According to r2SCAN meta-GGA, Zr<sub>2</sub>TiPdN in P4/mmm, #123 has a ΔH<sub>f</sub> of -1.05 eV atom⁻¹.